First-principles data

[r²SCAN+rVV10 with HSE06 band edges] GeAsSe(001) (Pnna)/GeSe(100) (Pnma) heterostructure: valence offset (film less substrate) = -1.09 eV, conduction offset (film less substrate) = -0.14 eV
[r²SCAN+rVV10] TaN(10-10) (P-6m2)/CuBS2(110) (I-42d) (remark: this method failed a lab check: work of separation): work of separation = 0.38 J/m²